Calculated properties

Crystal	Symmetry	Method	Remark	Mixing energy relative to Hf6MnAs2 and Hf6MnP2 in the P-62m structure [meV atom⁻¹]
As1 Hf6 Mn1 P1	#174	hybrid DFT (HSE06)	doubtful: it includes the strain energy of another functional's geometry	-0.673